DFT results

We ran PET-MAD-S 1.6 (machine-learned potential) on chalcopyrite TlCuTe₂ (-1.5% (001) biaxial strain) (remark: without LO-TO splitting) and found that its top zone-centre optical mode is 183 1/cm.
We ran PBEsol0 on MnCa₂O₃ (space group P3̄m1, #164) and found that its theoretical band gap is 4.15 eV.
When Co₃Ni₂Ag (space group P4/mmm, #123) is calculated with PBEsol+SOC, the theoretical band gap is 0.00 eV.
We ran SevenNet-l3i5 (machine-learned potential) on MnInCaF₆ (space group P312, #149) (remark: doubtful: it relaxed to a cell whose proportions differ from the given one's by over 8%) and found that its V/N is 15.9 Å³ per atom.
When AgYSSe (space group R3̄m, #166) is calculated with r²SCAN, the V/N is 23.3 Å³ per atom.
When GaIn₄NSb₄ (space group R3m, #160) is calculated with r²SCAN (remark: without LO-TO splitting), the top zone-centre optical mode is 506 1/cm.
When Ag₅Sr (space group F4̄3m, #216) (under an applied pressure of 0.5 GPa) is calculated with HISS (remark: doubtful), the D(E) averaged from about 0.2 eV below to about 0.2 eV above E_F is 0.389 states/eV per atom.
When Ag₄SrBaGe₂Si₂ (space group Amm2, #38) (+4.5% (001) biaxial strain) is calculated with r²SCAN, the D(E) averaged from about 0.2 eV below to about 0.2 eV above E_F is 0.360 states/eV per atom and the ⟨σ_∥⟩ (tension positive) is 4.051 GPa.